A film, in (10-10) orientation, of ZrN (about 11 Å thick, with As for the outermost N) was studied in DFT-r2SCAN, where its vacuum work function equals 4.9 eV. The point defect V_Zr⁰ in rhombohedral ZrHfCN (R3m, #160) (28-atom cell, from the pure elements) was studied in MACE-MPA-0 (machine-learned potential), where its formation energy E_f equals 5.0 eV. Within r2SCAN+D3(BJ), monoclinic InNa5S4 (P2_1/m, #11) (remark: doubtful: it includes the strain energy of another functional's geometry) is found to have a formation energy per atom of -1.3 eV per atom. Within DFT-PBE, the (110) cubic PtMnSb surface (F-43m, #216) (4.4 Å film) is found to have a net magnetization of 1.4 μB per atom.